Simulation summary

1. orthorhombic TaHfSi in Ima2: LDA (remark: doubtful: it includes the strain energy of another functional's geometry) heat of formation -0.67 eV per atom